| Compound | Symmetry | System | Theory | Remark | Result | experiment |
|---|---|---|---|---|---|---|
| ZrVN2 | R-3m | at 4 GPa | r2SCAN+rVV10 | - | D(E) averaged from about 0.2 eV below to about 0.2 eV above E$_F$ 0.475 states/eV per atom; average Fermi velocity 4.384 10⁵ m/s | - |
| CoCrS$_2$Br$_2$ | - | sheet, ε$_{biax}$ = +1% in plane | DFT-PBE | doubtful | D(E) averaged from about 0.2 eV below to about 0.2 eV above E$_F$ 0.213 states/eV per atom; spin polarization ratio near the Fermi energy 40.11 % | - |
| delta-tungsten mononitride | P$\bar{6}$m2, no. 187 | -1.5% (11$\bar{2}$0) biaxial strain, out-of-plane dimension fixed | DFT-PBE | - | D(E) averaged from about 0.2 eV below to about 0.2 eV above E$_F$ 0.474 states/eV per atom; average Fermi velocity 7.444 10⁵ m/s; strain-induced change in total energy 14.52 meV atom⁻¹; direction-averaged in-plane stress σ$_{ip}$ (positive for tension) -15.24 GPa | - |
| YCd$_2$Ge$_2$ | P$\bar{3}$m1, no. 164 | - | DFT (r2SCAN) | - | D(E) averaged from about 0.2 eV below to about 0.2 eV above E$_F$ 0.339 states/eV per atom | - |
| InGa$_3$As$_2$Sb$_2$ | Pm, no. 6 | under biaxial strain of -2% in the (001) plane | DFT-PBE | doubtful | D(E) averaged from about 0.2 eV below to about 0.2 eV above E$_F$ 0.078 states/eV per atom | - |
| PbSi$_4$C$_4$Sn | P3m1, no. 156 | with the lattice vectors of GeSi$_4$C$_4$Sn | DFT-PBE | - | D(E) averaged from about 0.2 eV below to about 0.2 eV above E$_F$ 0.238 states/eV per atom | - |
| ZrTi3N4 | Cmmm | +1.6% biaxial strain in the (001) plane | DFT (r2SCAN) | - | D(E) averaged from about 0.2 eV below to about 0.2 eV above E$_F$ 0.426 states/eV per atom; strain-induced change in total energy 8.992 meV atom⁻¹; direction-averaged in-plane stress σ$_{ip}$ (positive for tension) 8.741 GPa | - |
| B2 ruthenium aluminide | Pm$\bar{3}$m, no. 221 | - | DFT-PBE | - | D(E) averaged from about 0.2 eV below to about 0.2 eV above E$_F$ 0.787 states/eV per atom; average Fermi velocity 5.602 10⁵ m/s | - |
| Co3Ge2 | P-6m2 | - | optB88-vdW | - | D(E) averaged from about 0.2 eV below to about 0.2 eV above E$_F$ 0.883 states/eV per atom; spin polarization ratio near the Fermi energy -26.48 %; max. atomic spin moment m$_s$ 0.752 μB | - |
| RhRuAl2 | P4/mmm | - | LAK | - | D(E) averaged from about 0.2 eV below to about 0.2 eV above E$_F$ 0.308 states/eV per atom; average Fermi velocity 7.372 10⁵ m/s | - |
| AuCu3-type ScIn$_3$ | - | - | SCAN | doubtful | D(E) averaged from about 0.2 eV below to about 0.2 eV above E$_F$ 0.477 states/eV per atom; average Fermi velocity 6.206 10⁵ m/s | - |
| GaVSe$_4$ | Cmmm, no. 65 | - | DFT-PBEsol | - | D(E) averaged from about 0.2 eV below to about 0.2 eV above E$_F$ 0.571 states/eV per atom; spin polarization ratio near the Fermi energy 34.69 %; max. atomic spin moment m$_s$ 0.360 μB | - |
| Sb2OTe2 | P4/nmm | - | r2SCAN+rVV10 | doubtful | D(E) averaged from about 0.2 eV below to about 0.2 eV above E$_F$ 0.056 states/eV per atom | - |
| VW2 | Fmmm | +0.8% biaxial strain in the (001) plane | DFT (r2SCAN) | - | D(E) averaged from about 0.2 eV below to about 0.2 eV above E$_F$ 0.538 states/eV per atom; average Fermi velocity 6.246 10⁵ m/s | - |
| ordered W$_{0.5}$Mo$_{0.5}$N | P6$_3$/mmc, no. 194 | +3% (0001) biaxial strain, out-of-plane dimension fixed | rSCAN | - | D(E) averaged from about 0.2 eV below to about 0.2 eV above E$_F$ 0.369 states/eV per atom | - |
| rhombohedral antimony | - | - | DFT-PBEsol | doubtful: the k-mesh, or the interpolation on it, may be too coarse | D(E) averaged from about 0.2 eV below to about 0.2 eV above E$_F$ 0.072 states/eV per atom | - |
| PbZrTe$_3$ | R3m, no. 160 | - | rev-vdW-DF2 | - | D(E) averaged from about 0.2 eV below to about 0.2 eV above E$_F$ 0.327 states/eV per atom | - |
| Ag$_5$CuIn$_2$ | Pmm2, no. 25 | uniaxially strained by +3% along [010], zero transverse strain | DFT-PBE | - | D(E) averaged from about 0.2 eV below to about 0.2 eV above E$_F$ 0.346 states/eV per atom; strain-induced change in total energy 5.297 meV atom⁻¹; uniaxial tensile stress (negative in compression) 2.799 GPa | - |
| Mn$_3$Ni$_2$AgP$_3$ | Amm2, no. 38 | +1.6% (001) biaxial strain, out-of-plane dimension fixed | DFT (LDA) | - | D(E) averaged from about 0.2 eV below to about 0.2 eV above E$_F$ 0.697 states/eV per atom; spin polarization ratio near the Fermi energy -31.65 %; max. atomic spin moment m$_s$ 2.304 μB | - |
| rock-salt hafnium nitride | Fm$\bar{3}$m, no. 225 | - | TPSS | - | D(E) averaged from about 0.2 eV below to about 0.2 eV above E$_F$ 0.306 states/eV per atom | - |
| NbWS$_3$Te | P3m1, no. 156 | - | DFT (LDA) | - | D(E) averaged from about 0.2 eV below to about 0.2 eV above E$_F$ 0.474 states/eV per atom | - |
| HfZrTiN$_3$ | P3m1, no. 156 | under biaxial strain of +0.75% in the (0001) plane | PW91 | - | D(E) averaged from about 0.2 eV below to about 0.2 eV above E$_F$ 0.357 states/eV per atom | - |
| B31 nickel monosilicide | - | under biaxial strain of -0.8% in the (001) plane | DFT-PBE | doubtful: the k-mesh, or the interpolation on it, may be too coarse | D(E) averaged from about 0.2 eV below to about 0.2 eV above E$_F$ 0.274 states/eV per atom | - |
| Cd$_3$B$_2$Si$_3$C$_2$ | P$\bar{6}$m2, no. 187 | - | DFT (LDA) | - | D(E) averaged from about 0.2 eV below to about 0.2 eV above E$_F$ 0.261 states/eV per atom | - |
| SrHg | Pm$\bar{3}$m, no. 221 | - | PBE+D3 | - | D(E) averaged from about 0.2 eV below to about 0.2 eV above E$_F$ 0.631 states/eV per atom; average Fermi velocity 6.341 10⁵ m/s; polycrystalline shear modulus in the Voigt-Reuss-Hill approximation 17.06 GPa; polycrystalline Young's modulus (Hill) 43.01 GPa; elastic stiffness constant C$_{11}$ 49.10 GPa; elastic stiffness constant C$_{12}$ 20.32 GPa | - |
| TiTaNbC$_3$ | P3m1, no. 156 | under biaxial strain of +0.75% in the (10$\bar{1}$0) plane | optB86b-vdW | - | D(E) averaged from about 0.2 eV below to about 0.2 eV above E$_F$ 0.320 states/eV per atom | - |
| CaYAl$_8$ | Cmmm, no. 65 | uniaxially strained by +2.4% along [010], zero transverse strain | DFT (r2SCAN) | - | D(E) averaged from about 0.2 eV below to about 0.2 eV above E$_F$ 0.504 states/eV per atom | - |
| HfMo<sub>2</sub>N<sub>4</sub>W | P2/m | at 4 GPa | SCAN | - | D(E) averaged from about 0.2 eV below to about 0.2 eV above E$_F$ 0.427 states/eV per atom | - |
| gamma-zirconium monohydride | - | - | DFT-PBEsol | - | D(E) averaged from about 0.2 eV below to about 0.2 eV above E$_F$ 0.530 states/eV per atom; average Fermi velocity 3.633 10⁵ m/s | - |
| fcc iron | - | - | DFT-PBE | not the ground state | D(E) averaged from about 0.2 eV below to about 0.2 eV above E$_F$ 1.478 states/eV per atom; average Fermi velocity 3.755 10⁵ m/s; spin polarization ratio near the Fermi energy 15.24 %; polycrystalline shear modulus in the Voigt-Reuss-Hill approximation 139.2 GPa; polycrystalline Young's modulus (Hill) 342.2 GPa; max. atomic spin moment m$_s$ 1.039 μB | Young's modulus = 120 GPa (austenite (fcc), 1185 K, dynamic technique), ordered moment = 0.7 μB (γ (fcc), for Fe, approximate, metastable γ-Fe at low temperature); Fe (α, Im-3m): shear modulus = 80 GPa (298 K) |
| Cs$_2$BaZrS$_4$ | P$\bar{3}$m1, no. 164 | pressurized to 0.5 GPa | PW91 | - | D(E) averaged from about 0.2 eV below to about 0.2 eV above E$_F$ 1.005 states/eV per atom | - |
| ordered Ta$_{0.5}$Nb$_{0.5}$P | Pmm2, no. 25 | -2% [010] uniaxial strain | DFT-PBEsol | doubtful | D(E) averaged from about 0.2 eV below to about 0.2 eV above E$_F$ 0.111 states/eV per atom | - |